According to ωB97M-V/SMD//B3LYP-D4, the aqueous cleavage of the Si-N bond of Si(OH)3-N(CH3)2 (a cluster model of SiCN) by H3PO4 (3 further explicit waters, etchant at 1 mol/L, associative path) (remark: this method missed its lab check; ωB97M-V's Si-N barriers are far below those from measured etch rates) has a gas-phase electronic part of the Gibbs energy barrier at 25 °C of 22.0 kJ/mol, a continuum solvation part of the Gibbs energy barrier at 25 °C of 16.8 kJ/mol, a zero-point part of the Gibbs energy barrier at 25 °C of -8.4 kJ/mol, a thermal enthalpy part of the Gibbs energy barrier at 25 °C of 0.4 kJ/mol and an entropic (-TΔS) part of the Gibbs energy barrier at 25 °C of -1.3 kJ/mol. At the ωB97M-V/SMD//B3LYP-D4 level, the aqueous reaction between the OH⁻ anion and Si(SiH3)2F-H (a cluster analogue of silicon) that breaks the Si–H bond (extra explicit waters: 3, etchant: 1 M, mechanism: associative) (remark: this method missed its lab check) shows a gas-phase electronic part of the Gibbs energy barrier at 25 °C of 42.5 kJ/mol, a continuum solvation part of the Gibbs energy barrier at 25 °C of 20.8 kJ/mol, a zero-point part of the Gibbs energy barrier at 25 °C of -14.2 kJ/mol, a thermal enthalpy part of the Gibbs energy barrier at 25 °C of -3.7 kJ/mol and an entropic (-TΔS) part of the Gibbs energy barrier at 25 °C of 7.2 kJ/mol. According to ωB97M-V/SMD//B3LYP-D4, HF2⁻-mediated Si–Ge bond scission in the SiGe model cluster Si(GeH3)F2-GeH3 in water (extra explicit waters: 3, etchant: 1 M, mechanism: associative) (remark: this method missed its lab check; B3LYP-D4 and ωB97M-V disagree, so the saddle may be misplaced; ωB97M-V's barriers for Ge and SiGe are far above those from measured etch rates) has a gas-phase electronic part of the Gibbs energy barrier at 25 °C of -49.5 kJ/mol, a continuum solvation part of the Gibbs energy barrier at 25 °C of 11.5 kJ/mol, a zero-point part of the Gibbs energy barrier at 25 °C of 10.5 kJ/mol, a thermal enthalpy part of the Gibbs energy barrier at 25 °C of -2.8 kJ/mol and an entropic (-TΔS) part of the Gibbs energy barrier at 25 °C of 63.2 kJ/mol. At the ωB97M-V/SMD//B3LYP-D4 level, In(OH)2(H2O)–SbH2 + H2O (aqueous In–Sb cleavage, InSb cluster model) (model with 3 extra explicit waters, bond hydrolysis in pure water) (remark: this method missed its lab check; the metal has fewer neighbors than in many solids, so may react far more easily than its film; the metal may hold too few waters; ωB97M-V's barriers on metals are below measured ones) shows a gas-phase electronic part of the Gibbs energy barrier at 25 °C of 194.4 kJ/mol, a continuum solvation part of the Gibbs energy barrier at 25 °C of -44.2 kJ/mol, a zero-point part of the Gibbs energy barrier at 25 °C of -20.1 kJ/mol, a thermal enthalpy part of the Gibbs energy barrier at 25 °C of 0.0 kJ/mol and an entropic (-TΔS) part of the Gibbs energy barrier at 25 °C of -0.3 kJ/mol. At the ωB97M-V/SMD//B3LYP-D4 level, Si–O bond cleavage in SiF3-OAs(OH)2 (a cluster model of As-doped oxide) by OH⁻ in aqueous solution (extra explicit waters: 3, etchant: 1 M, mechanism: associative) (remark: this method missed its lab check) shows a gas-phase electronic part of the Gibbs energy barrier at 25 °C of 143.3 kJ/mol, a continuum solvation part of the Gibbs energy barrier at 25 °C of -77.0 kJ/mol, a zero-point part of the Gibbs energy barrier at 25 °C of -9.9 kJ/mol, a thermal enthalpy part of the Gibbs energy barrier at 25 °C of -7.5 kJ/mol and an entropic (-TΔS) part of the Gibbs energy barrier at 25 °C of 16.4 kJ/mol. At the ωB97M-V/SMD//B3LYP-D4 level, the aqueous reaction in which the HO2⁻ anion oxidizes the germanium–silicon bond of the SiGe model cluster Ge(SiH3)3-SiH3 (3 extra explicit H2O, [etchant] = 1 M, multistep oxidation pathway) (remark: this method missed its lab check; the vibrations don't confirm a saddle; a lower path may exist; ωB97M-V's barriers for Ge and SiGe are far above those from measured etch rates) shows a gas-phase electronic part of the Gibbs energy barrier at 25 °C of -87.9 kJ/mol, a continuum solvation part of the Gibbs energy barrier at 25 °C of 63.1 kJ/mol, a zero-point part of the Gibbs energy barrier at 25 °C of 6.5 kJ/mol, a thermal enthalpy part of the Gibbs energy barrier at 25 °C of 0.4 kJ/mol and an entropic (-TΔS) part of the Gibbs energy barrier at 25 °C of 51.8 kJ/mol. At the ωB97M-V/SMD//B3LYP-D4 level, Si-N bond scission by aqueous H3PO4 in Si(NHSiH3)(OH)2-NHSiH3 (a model cluster for Si3N4) (extra explicit waters: 3, etchant: 1 M, mechanism: associative) (remark: this method missed its lab check; ωB97M-V's Si-N barriers are far below those from measured etch rates) shows a gas-phase electronic part of the Gibbs energy barrier at 25 °C of -51.4 kJ/mol, a continuum solvation part of the Gibbs energy barrier at 25 °C of 12.6 kJ/mol, a zero-point part of the Gibbs energy barrier at 25 °C of 18.4 kJ/mol, a thermal enthalpy part of the Gibbs energy barrier at 25 °C of -6.4 kJ/mol and an entropic (-TΔS) part of the Gibbs energy barrier at 25 °C of 69.5 kJ/mol. According to ωB97M-V/SMD//B3LYP-D4, the aqueous cleavage of the Si-N bond of Si(NHSiH3)3-NH2 (a cluster model of silicon nitride) by water (helped by NH3) (3 further explicit waters, etchant at 1 mol/L, associative path) (remark: this method missed its lab check; ωB97M-V's Si-N barriers are far below those from measured etch rates) has a gas-phase electronic part of the Gibbs energy barrier at 25 °C of 11.0 kJ/mol, a continuum solvation part of the Gibbs energy barrier at 25 °C of -15.2 kJ/mol, a zero-point part of the Gibbs energy barrier at 25 °C of 10.0 kJ/mol, a thermal enthalpy part of the Gibbs energy barrier at 25 °C of -5.3 kJ/mol and an entropic (-TΔS) part of the Gibbs energy barrier at 25 °C of 67.8 kJ/mol. At the ωB97M-V/SMD//B3LYP-D4 level, the aqueous oxidation of the Si-Si bond of Si(SiH3)(CH3)(OH)-SiH3 (a cluster model of silicon with carbon) by peracetic acid (3 extra explicit H2O, [etchant] = 1 M, multistep oxidation pathway) (remark: this method missed its lab check) shows a gas-phase electronic part of the Gibbs energy barrier at 25 °C of 26.6 kJ/mol, a continuum solvation part of the Gibbs energy barrier at 25 °C of 13.0 kJ/mol, a zero-point part of the Gibbs energy barrier at 25 °C of 3.8 kJ/mol, a thermal enthalpy part of the Gibbs energy barrier at 25 °C of -2.5 kJ/mol and an entropic (-TΔS) part of the Gibbs energy barrier at 25 °C of 60.1 kJ/mol. At the ωB97M-V/SMD//B3LYP-D4 level, the aqueous cleavage of the Si-O bond of Si(OH)2-O in the ring Si(OH)2O(Si(OH)2O) (a cluster model of strained SiO2) by HF with H3O⁺ (3 further explicit waters, etchant at 1 mol/L, its parts already together, associative path) (remark: this method missed its lab check) shows a gas-phase electronic part of the Gibbs energy barrier at 25 °C of -110.6 kJ/mol, a continuum solvation part of the Gibbs energy barrier at 25 °C of 73.0 kJ/mol, a zero-point part of the Gibbs energy barrier at 25 °C of 12.9 kJ/mol, a thermal enthalpy part of the Gibbs energy barrier at 25 °C of -1.2 kJ/mol and an entropic (-TΔS) part of the Gibbs energy barrier at 25 °C of 56.3 kJ/mol. According to ωB97M-V/SMD//B3LYP-D4, the aqueous oxidation of the Ge-H bond of GeH(GeH3)2-H (a cluster model of germanium) by H2O2 with HCl (3 extra explicit H2O, preassociated etchant at 1 mol/L, concerted oxidation) (remark: this method missed its lab check; B3LYP-D4 and ωB97M-V disagree, so the saddle may be misplaced; ωB97M-V's barriers for Ge and SiGe are far above those from measured etch rates) has a gas-phase electronic part of the Gibbs energy barrier at 25 °C of 70.5 kJ/mol, a continuum solvation part of the Gibbs energy barrier at 25 °C of 12.6 kJ/mol, a zero-point part of the Gibbs energy barrier at 25 °C of -6.1 kJ/mol, a thermal enthalpy part of the Gibbs energy barrier at 25 °C of 3.2 kJ/mol and an entropic (-TΔS) part of the Gibbs energy barrier at 25 °C of 46.1 kJ/mol. At the ωB97M-V/SMD//B3LYP-D4 level, aqueous-phase silicon–oxygen bond cleavage by F⁻ in hydrogen silsesquioxane modeled as the SiH(OSiH3)2–OSiH3 cluster (extra explicit waters: 3, etchant: 1 M, mechanism: associative) (remark: this method missed its lab check) shows a gas-phase electronic part of the Gibbs energy barrier at 25 °C of -84.5 kJ/mol, a continuum solvation part of the Gibbs energy barrier at 25 °C of 72.4 kJ/mol, a zero-point part of the Gibbs energy barrier at 25 °C of 13.1 kJ/mol, a thermal enthalpy part of the Gibbs energy barrier at 25 °C of -5.9 kJ/mol and an entropic (-TΔS) part of the Gibbs energy barrier at 25 °C of 72.2 kJ/mol. At the ωB97M-V/SMD//B3LYP-D4 level, the aqueous cleavage of the Si-O bond of Si(OH)2-O in the ring Si(OH)2O(SiH2O)2 (a cluster model of strained SiO2) by acid hydrolysis with H3O⁺ (extra explicit waters: 3, etchant: 1 M, mechanism: associative) (remark: this method missed its lab check; probably too high, as the hydronium must stay beside the bond) shows a gas-phase electronic part of the Gibbs energy barrier at 25 °C of -20.7 kJ/mol, a continuum solvation part of the Gibbs energy barrier at 25 °C of 43.4 kJ/mol, a zero-point part of the Gibbs energy barrier at 25 °C of 12.9 kJ/mol, a thermal enthalpy part of the Gibbs energy barrier at 25 °C of -3.3 kJ/mol and an entropic (-TΔS) part of the Gibbs energy barrier at 25 °C of 61.5 kJ/mol. At the ωB97M-V/SMD//B3LYP-D4 level, the H3PO4-facilitated splitting of the Si–N linkage of Si(NHSiH3)(NH2)2-NHSiH3 (a molecular model of silicon nitride) by water in aqueous media (extra explicit waters: 3, etchant: 1 M, mechanism: associative) (remark: this method missed its lab check; probably overstates the barrier, as another protonated group would leave first; ωB97M-V's Si-N barriers are far below those from measured etch rates) shows a gas-phase electronic part of the Gibbs energy barrier at 25 °C of 148.5 kJ/mol, a continuum solvation part of the Gibbs energy barrier at 25 °C of -126.6 kJ/mol, a zero-point part of the Gibbs energy barrier at 25 °C of 7.5 kJ/mol, a thermal enthalpy part of the Gibbs energy barrier at 25 °C of -3.3 kJ/mol and an entropic (-TΔS) part of the Gibbs energy barrier at 25 °C of 9.0 kJ/mol. At the ωB97M-V/SMD//B3LYP-D4 level, Si-N bond scission by aqueous HF in Si(NHSiH3)2(NH2)-NHSiH3 (a model cluster for Si3N4) (extra explicit waters: 3, etchant: 1 M, mechanism: associative) (remark: this method missed its lab check; probably overstates the barrier, as another protonated group would leave first; ωB97M-V's Si-N barriers are far below those from measured etch rates) shows a gas-phase electronic part of the Gibbs energy barrier at 25 °C of 63.1 kJ/mol, a continuum solvation part of the Gibbs energy barrier at 25 °C of 17.4 kJ/mol, a zero-point part of the Gibbs energy barrier at 25 °C of -12.2 kJ/mol, a thermal enthalpy part of the Gibbs energy barrier at 25 °C of -3.0 kJ/mol and an entropic (-TΔS) part of the Gibbs energy barrier at 25 °C of 5.7 kJ/mol. According to ωB97M-V/SMD//B3LYP-D4, Si-N cleavage in SiH2(NH2)-NHSiH3 (cluster model of H-rich nitride or polysilazane, etchant: HF2⁻, solvent: water) (extra explicit waters: 3, etchant: 1 M, mechanism: associative) (remark: this method missed its lab check; probably overstates the barrier, as another protonated group would leave first; ωB97M-V's Si-N barriers are far below those from measured etch rates) has a gas-phase electronic part of the Gibbs energy barrier at 25 °C of 80.4 kJ/mol, a continuum solvation part of the Gibbs energy barrier at 25 °C of -38.9 kJ/mol, a zero-point part of the Gibbs energy barrier at 25 °C of -3.3 kJ/mol, a thermal enthalpy part of the Gibbs energy barrier at 25 °C of -1.2 kJ/mol and an entropic (-TΔS) part of the Gibbs energy barrier at 25 °C of 4.7 kJ/mol. At the ωB97M-V/SMD//B3LYP-D4 level, the aqueous cleavage of the Si-O bond of Si(NH2)3-OSiH3 (a cluster model of silicon oxynitride) by H3PO4 (3 further explicit waters, etchant at 1 mol/L, associative path) (remark: this method missed its lab check; probably overstates the barrier, as another protonated group would leave first) shows a gas-phase electronic part of the Gibbs energy barrier at 25 °C of 90.8 kJ/mol, a continuum solvation part of the Gibbs energy barrier at 25 °C of 39.6 kJ/mol, a zero-point part of the Gibbs energy barrier at 25 °C of -16.2 kJ/mol, a thermal enthalpy part of the Gibbs energy barrier at 25 °C of -1.7 kJ/mol and an entropic (-TΔS) part of the Gibbs energy barrier at 25 °C of 3.2 kJ/mol. According to ωB97M-V/SMD//B3LYP-D4, the aqueous cleavage of the Si-Si bond of SiH-Si across the dimer of a nine-atom cage cut from Si(100) and capped with H (a cluster model of silicon) by water (direct mechanism in pure water, no adduct, 3 extra explicit H2O) (remark: this method missed its lab check) has a gas-phase electronic part of the Gibbs energy barrier at 25 °C of 106.2 kJ/mol, a continuum solvation part of the Gibbs energy barrier at 25 °C of -43.7 kJ/mol, a zero-point part of the Gibbs energy barrier at 25 °C of -7.3 kJ/mol, a thermal enthalpy part of the Gibbs energy barrier at 25 °C of 2.5 kJ/mol and an entropic (-TΔS) part of the Gibbs energy barrier at 25 °C of 39.1 kJ/mol. According to ωB97M-V/SMD//B3LYP-D4, the aqueous cleavage of the Si-Ge bond of Si(OSiH3)3-GeH3 (a cluster model of SiGe under its native oxide) by HF (extra explicit waters: 3, etchant: 1 M, mechanism: associative) (remark: this method missed its lab check; ωB97M-V's barriers for Ge and SiGe are far above those from measured etch rates) has a gas-phase electronic part of the Gibbs energy barrier at 25 °C of 77.3 kJ/mol, a continuum solvation part of the Gibbs energy barrier at 25 °C of -64.2 kJ/mol, a zero-point part of the Gibbs energy barrier at 25 °C of 6.8 kJ/mol, a thermal enthalpy part of the Gibbs energy barrier at 25 °C of -2.4 kJ/mol and an entropic (-TΔS) part of the Gibbs energy barrier at 25 °C of 60.1 kJ/mol. At the ωB97M-V/SMD//B3LYP-D4 level, the aqueous cleavage of the B-O bond of [B(OH)3-OSiH3]⁻ (a cluster model of borosilicate glass) by F⁻ (1 M etchant, +3 explicit H2O, dissociative route) (remark: this method missed its lab check; continuum solvation is poor at so high a charge) shows a gas-phase electronic part of the Gibbs energy barrier at 25 °C of 206.8 kJ/mol, a continuum solvation part of the Gibbs energy barrier at 25 °C of -218.9 kJ/mol, a zero-point part of the Gibbs energy barrier at 25 °C of 13.5 kJ/mol, a thermal enthalpy part of the Gibbs energy barrier at 25 °C of -5.3 kJ/mol and an entropic (-TΔS) part of the Gibbs energy barrier at 25 °C of 64.8 kJ/mol. According to ωB97M-V/SMD//B3LYP-D4, OH⁻-mediated Si–N bond scission in the SiBN model cluster Si(NH2)3-NHBH2 in water (extra explicit waters: 3, etchant: 1 M, mechanism: associative) (remark: this method missed its lab check; ωB97M-V's Si-N barriers are far below those from measured etch rates) has a gas-phase electronic part of the Gibbs energy barrier at 25 °C of -27.3 kJ/mol, a continuum solvation part of the Gibbs energy barrier at 25 °C of 19.4 kJ/mol, a zero-point part of the Gibbs energy barrier at 25 °C of 15.8 kJ/mol, a thermal enthalpy part of the Gibbs energy barrier at 25 °C of -7.2 kJ/mol and an entropic (-TΔS) part of the Gibbs energy barrier at 25 °C of 67.5 kJ/mol. According to ωB97M-V/SMD//B3LYP-D4, Si nitride Si-N bond cleavage by F⁻ (Si(NHSiH3)(OH)2-NHSiH3 cluster, water as solvent) (extra explicit waters: 3, etchant: 1 M, mechanism: associative) (remark: this method missed its lab check; ωB97M-V's Si-N barriers are far below those from measured etch rates) has a gas-phase electronic part of the Gibbs energy barrier at 25 °C of -33.4 kJ/mol, a continuum solvation part of the Gibbs energy barrier at 25 °C of 20.7 kJ/mol, a zero-point part of the Gibbs energy barrier at 25 °C of 10.6 kJ/mol, a thermal enthalpy part of the Gibbs energy barrier at 25 °C of -8.1 kJ/mol and an entropic (-TΔS) part of the Gibbs energy barrier at 25 °C of 75.0 kJ/mol. At the ωB97M-V/SMD//B3LYP-D4 level, the aqueous-phase oxidation of SiH2(GeH3)-GeH3 (a model cluster for SiGe) with H2O2 at the Si-Ge bond (3 extra explicit H2O, [etchant] = 1 M, multistep oxidation pathway) (remark: this method missed its lab check; ωB97M-V's barriers for Ge and SiGe are far above those from measured etch rates) shows a gas-phase electronic part of the Gibbs energy barrier at 25 °C of 68.5 kJ/mol, a continuum solvation part of the Gibbs energy barrier at 25 °C of 11.0 kJ/mol, a zero-point part of the Gibbs energy barrier at 25 °C of -2.5 kJ/mol, a thermal enthalpy part of the Gibbs energy barrier at 25 °C of -0.5 kJ/mol and an entropic (-TΔS) part of the Gibbs energy barrier at 25 °C of 52.4 kJ/mol. At the ωB97M-V/SMD//B3LYP-D4 level, the aqueous oxidation of the Ge-Ge bond of Ge(GeH3)(OH)2-GeH3 (a cluster model of germanium) by HOCl (3 further explicit waters, etchant at 1 mol/L, multistep oxidation) (remark: this method missed its lab check; B3LYP-D4 and ωB97M-V disagree, so the saddle may be misplaced; ωB97M-V's barriers for Ge and SiGe are far above those from measured etch rates) shows a gas-phase electronic part of the Gibbs energy barrier at 25 °C of 49.6 kJ/mol, a continuum solvation part of the Gibbs energy barrier at 25 °C of -3.5 kJ/mol, a zero-point part of the Gibbs energy barrier at 25 °C of 4.5 kJ/mol, a thermal enthalpy part of the Gibbs energy barrier at 25 °C of 2.0 kJ/mol and an entropic (-TΔS) part of the Gibbs energy barrier at 25 °C of 51.2 kJ/mol.